r2SCAN+U run on triclinic O20Ta3V5 (P1) finished: ion-clamped dielectric constant = 4.76, minimum optical vibrational frequency = 42 cm-1, max. Gamma-point phonon frequency (incl. LO/TO splitting) = 1066 cm-1, highest principal index of refraction = 2.22, largest principal Born effective charge of V = 9.88 e
rev-vdW-DF2 run on vacancy-ordered double perovskite cesium hexachlorotellurate(IV) finished: formation energy per atom = -1.51 eV/atom